First-principles data

compound, space group, theory, energy of mixing from Na2AgTlCl6 and Na2AgTlBr6 in the R3 structure [meV/atom]
Na2AgTlBr5Cl, P1, LDA, 2.105
Na2AgTlBr3Cl3, P1, r2SCAN+SOC, 5.016